Calculated properties

Calculations on FeIr6Pd (P4/mmm) with MACE-MPA-0 (machine-learned potential) yield an E_form of 0.05 eV per atom. With PET-OMat-S (machine-learned potential), we obtain for Ba2FeCoO6 (Fm-3m) a frequency of the lowest Γ-point optical mode (negative values denote imaginary frequencies) of -296.5 cm⁻¹.